clean monoclinic HfO2(001), ordered monolayer of the carboxylic acid C12H24O2 (R-COOH → RCOO* + H*, R = undecyl, H* on a surface anion) by rev-vdW-DF2 (remark: not checked against measurements; a small difference, which magnifies errors; at one density or more, includes a rearrangement of the surface) -> ΔE per added molecule (2.53 → 3.79 molecules/nm², ΔE < 0 favorable) -3.1 eV
methylated amorphous SiO2 with 2.8 Si-CH3/nm² and 1.4 OH/nm² (model of SiOCH), inhibitor layer of trichloro(propyl)silane (bound by Si(nPr)Cl3 + H* → SiC3H7Cl2* + HCl), surface cell area 1.45 nm² by HSE06-D3(BJ)//r²SCAN+rVV10 (remark: r2SCAN+rVV10 missed its lab check on layers' densities and losses; another form might fill its gaps; one patch of a glass that a learned potential made; the slab may have a lower form; this layer may not form) -> differential reaction energy per molecule between coverages of 0 and 0.7 nm⁻² -0.80 eV, differential reaction energy per molecule between coverages of 0.7 and 1.4 nm⁻² 0.57 eV
bare monoclinic WO3(001), ordered monolayer of the amine C10H6F17N (R-NH2 → RNH2*, R = 1H,1H,2H,2H-perfluorodecyl) by rev-vdW-DF2 (remark: not checked against measurements; a small difference, which magnifies errors) -> ΔE per added molecule (1.84 → 3.69 molecules/nm², ΔE < 0 favorable) -2.1 eV
Cu(100) (clean surface), ordered monolayer of the sulfonic acid C12H26O3S (R-SO3H → RSO3* + ½ H2, R = dodecyl) by BEEF-vdW on rev-vdW-DF2 geometries (remark: not checked against measurements; a small difference, which magnifies errors) -> ΔE per added molecule (3.94 → 4.51 molecules/nm², ΔE < 0 favorable) -2.0 eV, ΔE per added molecule (4.51 → 5.26 molecules/nm², ΔE < 0 favorable) 2.3 eV
bare Mo(110), inhibitor layer of 1,3-diisopropylimidazol-2-ylidene (bound by IiPr → C9H15N2* + ½ H2), 1.54 nm² cell by rev-vdW-DF2//r²SCAN+rVV10 (remark: r2SCAN+rVV10 missed its lab check on layers' densities and losses) -> differential reaction energy per molecule between coverages of 0 and 0.7 nm⁻² -3.42 eV, differential reaction energy per molecule between coverages of 0.7 and 1.3 nm⁻² -3.05 eV, differential reaction energy per molecule between coverages of 1.3 and 2 nm⁻² -1.58 eV
bare (110) face of tungsten, inhibitor layer of phenol (bound by phenol → C6H5O* + ½ H2), surface cell area 1.48 nm² by r²SCAN+rVV10 (remark: this method missed its lab check on layers' densities and losses) -> differential reaction energy per molecule between coverages of 0 and 0.7 nm⁻² -3.42 eV, differential reaction energy per molecule between coverages of 0.7 and 1.3 nm⁻² -3.50 eV, differential reaction energy per molecule between coverages of 1.3 and 2 nm⁻² -3.64 eV, differential reaction energy per molecule between coverages of 2 and 2.7 nm⁻² -1.72 eV, differential reaction energy per molecule between coverages of 2.7 and 3.4 nm⁻² -1.12 eV
non-crystalline TiO2 with 4.1 surface OH groups per square nanometer, inhibitor layer of ethanol (bound by EtOH + OH* → C2H5O* + H2O), surface cell area 1.46 nm² by r²SCAN+rVV10 (remark: this method missed its lab check on layers' densities and losses; one patch of a glass that a learned potential made; sensitive to the site) -> differential reaction energy per molecule between coverages of 0 and 0.7 nm⁻² -0.41 eV, differential reaction energy per molecule between coverages of 0.7 and 1.4 nm⁻² -0.32 eV, differential reaction energy per molecule between coverages of 1.4 and 2 nm⁻² -0.22 eV, differential reaction energy per molecule between coverages of 2 and 2.7 nm⁻² 0.00 eV, differential reaction energy per molecule between coverages of 2.7 and 3.4 nm⁻² 0.04 eV, differential reaction energy per molecule between coverages of 3.4 and 4.1 nm⁻² 0.09 eV
bare (0001) face of ruthenium, inhibitor layer of methanethiol (bound by MeSH → CH3S* + ½ H2), surface cell area 1.57 nm² by RPBE//r²SCAN+rVV10 (remark: r2SCAN+rVV10 missed its lab check on layers' densities and losses) -> differential reaction energy per molecule between coverages of 5.1 and 5.7 nm⁻² -0.20 eV, differential reaction energy per molecule between coverages of 5.7 and 6.3 nm⁻² -0.15 eV, differential reaction energy per molecule between coverages of 6.3 and 7 nm⁻² 0.92 eV
bare (111) face of platinum, inhibitor layer of trimethoxy(propyl)silane (bound by Si(nPr)(OMe)3 → SiC6H15O3* + ½ H2), surface cell area 1.67 nm² by rev-vdW-DF2//r²SCAN+rVV10 (remark: r2SCAN+rVV10 missed its lab check on layers' densities and losses) -> differential reaction energy per molecule between coverages of 0 and 0.6 nm⁻² -0.84 eV, differential reaction energy per molecule between coverages of 0.6 and 1.2 nm⁻² -0.68 eV, differential reaction energy per molecule between coverages of 1.2 and 1.8 nm⁻² -0.62 eV, differential reaction energy per molecule between coverages of 1.8 and 2.4 nm⁻² 0.66 eV
clean Cu2O(111), ordered monolayer of the phosphonic acid C11H26NO3P (R-PO(OH)2 → RPO3H* + H*, R = 11-aminoundecyl, H* on a surface anion) by r²SCAN+rVV10 on rev-vdW-DF2 geometries (remark: not checked against measurements; a non-stoichiometric surface may be more stable; a small difference, which magnifies errors; at one density or more, not every molecule is bonded to the surface; at one density or more, protons moved, so the layer isn't quite the equation's product; at one density or more, includes a rearrangement of the surface) -> ΔE per added molecule (3.23 → 4.84 molecules/nm², ΔE < 0 favorable) -2.8 eV
NH2/NH-terminated amorphous Si3N4 (4.3 NH2/nm², 4.3 NH/nm²), inhibitor layer of pyrrole (bound by pyrrole → C4H4N* + H*, opening a bond of the surface), surface cell area 1.16 nm² by optB88-vdW//r²SCAN+rVV10 (remark: r2SCAN+rVV10 missed its lab check on layers' densities and losses; one patch of a glass that a learned potential made; sensitive to the site; the slab has a lower form; this layer may not form) -> differential reaction energy per molecule between coverages of 0 and 0.9 nm⁻² -2.06 eV
clean TiN(100), ordered monolayer of the phosphonic acid C4H11O3P (R-PO(OH)2 → RPO3H* + ½ H2, R = butyl) by r²SCAN+rVV10 on rev-vdW-DF2 geometries (remark: not checked against measurements; a small difference, which magnifies errors) -> ΔE per added molecule (3.20 → 3.74 molecules/nm², ΔE < 0 favorable) -3.6 eV, ΔE per added molecule (3.74 → 4.48 molecules/nm², ΔE < 0 favorable) -3.7 eV